Calculated properties

With r²SCAN, we obtain for ScIn<sub>2</sub>AlN<sub>4</sub> (Amm2, #38) (at 5 gigapascals) an a-axis lattice constant of 3.366 angstrom, a lattice constant b of 6.829 angstrom, a lattice parameter c of 9.400 angstrom, a crystal density of 5.497 g cm⁻³, a mean nearest-neighbor separation of 1.988 angstrom and a shortest Al nearest-neighbour distance of 1.889 angstrom.
Calculations on MgPt<sub>5</sub> (Cmmm, #65) with r²SCAN yield an a-axis lattice constant of 3.938 angstrom, a lattice constant b of 11.89 angstrom, a lattice parameter c of 3.893 angstrom, a crystal density of 18.21 g cm⁻³, a mean nearest-neighbor separation of 2.745 angstrom and a shortest Pt nearest-neighbour distance of 2.732 angstrom.
Calculations on SnGeSi4 (P3m1) (-0.8% uniaxial strain along [0001]) with r²SCAN yield an a-axis lattice constant of 4.006 angstrom, a lattice parameter c of 19.57 angstrom, a crystal density of 3.708 g cm⁻³, a mean nearest-neighbor separation of 2.403 angstrom, a shortest Si nearest-neighbour distance of 2.334 angstrom and a first-shell Si bond distance (max.) of 2.585 angstrom.
Calculations on Co<sub>6</sub>Zn<sub>3</sub>Si<sub>2</sub>Ge (Cmmm, #65) with r²SCAN yield an a-axis lattice constant of 3.912 angstrom, a lattice constant b of 11.76 angstrom, a lattice parameter c of 5.750 angstrom, a crystal density of 8.521 g cm⁻³, a mean nearest-neighbor separation of 2.373 angstrom and a shortest Co nearest-neighbour distance of 2.320 angstrom.